First-principles data

| Crystal | Space group | System | Theory | Remark | Result |
|---|---|---|---|---|---|
| CsCl-type CsBr | Pm-3m | - | DFT (PBE) | - | cell volume per atom 42.2 Å3/atom |
| YInGa2N4 | P2/m | - | DFT (PBEsol) | - | mean distance between the gallium site and the 6 closest atoms 2.178 Å |
| LuScO3 | R3m | - | SCAN | - | calculated minimum vertical band gap 4.029 eV |
| Li2CoMn3O8 | R3m | +0.5% biaxial strain in the (0001) plane | DFT (PBEsol) | - | net magnetization 0.43 μB per atom |
| cubic LaAu | Pm-3m | - | DFT (PBEsol) | - | K0 76 GPa |
| CdZnTe2 | P3m1 | -1.5% biaxial strain in the (0001) plane | PET-OMAD-S (machine-learned potential) | without LO-TO splitting | top zone-centre optical mode 178 cm⁻¹ |
| trigonal ordered Ga0.5Al0.5As | P3m1 | - | DFT-LDA | - | G_VRH 43.14 GPa; VRH-averaged elastic modulus E 108.3 GPa; elastic modulus C11 137.6 GPa; elastic modulus C12 48.72 GPa; elastic modulus C13 33.41 GPa |
| orthorhombic AgCuSn8 | C222 | - | MACE-MPA-0 (machine-learned potential) | without LO-TO splitting | top zone-centre optical mode 132 cm⁻¹ |